First-principles data

Task: estimate the r2SCAN meta-GGA result for the (10-13) face of C40 TaSi2 (P6222).
Answer: surface energy 2.39 J/m2